Simulation summary

Q: What does PBEsol+U+V give for KCrF3 (I4/mcm, No. 140) (element: Cr)?
A: The average Hubbard interaction ⟨U⟩ by the linear-response (LR) method is 6.80 eV, the linear-response inter-site V averaged over the ligands is 1.41 eV and the d-orbital contribution to the valence band maximum from PBEsol+U+V is 69 %.

Q: What does r2SCAN give for CaPd5 (P6/mmm, No. 191)?
A: The heat of formation is -0.4 eV/atom.

Q: What does r2SCAN+D4 give for Bi2AlSe4Br (C2/m, No. 12)?
A: The crystal density is 6.62 g/cm³ and the energy above the convex hull of competing phases is 22 meV atom⁻¹.

Q: What does r2SCAN with independent particles and r2SCAN's gap, where absorption reaches 1 per μm give for SrGaSbO (P63mc) (remark: by direct transitions alone, 0.34 eV above the indirect gap)?
A: The optical absorption edge taken at α = 1 μm⁻¹ is 1.74 eV.

Q: What does r2SCAN give for TiCo2Zn (Fm-3m, No. 225)?
A: The average volume per atom is 12 A^3/atom.

Q: What does PBE give for AgS (Cmcm, No. 63)?
A: The net magnetic moment μ is 0.0 μ_B/atom.

Q: What does r2SCAN+rVV10 give for Sr2RhH5 (I4mm, No. 107)?
A: The crystal density is 4.34 g/cm³, the energy above the convex hull of competing phases is -9 meV atom⁻¹ and the cohesion energy is 3.35 eV/atom.
Measurements on Sr2RhH5 (fluorite-type metal lattice, Fm-3m) find a density of 4.2 g/cm³.

Task: estimate the r2SCAN+rVV10 result for BSeF (Amm2, No. 38).
Answer: calculated Kane energy at the minimum direct band gap 2.82 eV

Task: estimate the r2SCAN+rVV10 result for Cs2NaNbS4 (I-42m, No. 121).
Answer: maximum thickness-extensional electromechanical coupling k_t² 10.9 %, maximum longitudinal piezoelectric stress coefficient 0.43 C/m2 and piezoelectric d coefficient for hydrostatic loading 0.0 pC/N

Task: estimate the phonons alone in r2SCAN, at 300 K result for LiBi (P4/mmm).
Answer: electron mean free path λ at 300 K (r2SCAN) 8.1 nm

Q: What does r2SCAN+rVV10 give for Hg3I (I4/mmm, No. 139)?
A: The crystal density is 9.86 g/cm³, the energy above the convex hull of competing phases is 74 meV atom⁻¹, the cohesion energy is 0.99 eV/atom and the DOS(E_F) is 0.07 per eV per atom.

Q: What does Boltzmann equation in r2SCAN+D4 give for LaI2F (P63/mmc)?
A: The average lattice thermal conductivity at 300 K from the Boltzmann transport equation with r2SCAN is 2.84 W/(m·K).

Q: What does r2SCAN+D4 give for AgH3F4 (R-3, No. 148)?
A: The electron effective mass for density of states calculations is 0.64 mₑ, the smallest splitting between the lowest and next conduction bands near the conduction band minimum is 4.27 eV, the electron effective mass in the lightest direction is 0.62 mₑ, the maximum directional electron effective mass is 0.72 mₑ, the splitting between the lowest and next conduction bands at the conduction band minimum is 4.58 eV and the DOS effective mass m_d* for holes is 21.56 mₑ.

Task: estimate the r2SCAN result for Ra2BiTaO6 (R-3, No. 148).
Answer: net magnetic moment μ 0.0 μ_B/atom

Task: estimate the r2SCAN+rVV10 result for RbTl4Br5 (P4/mmm, No. 123).
Answer: average volume per atom 31 A^3/atom

Q: What does HSE06 give for Li2UO4 (C2/m, No. 12)?
A: The calculated min. direct gap is 3.95 eV.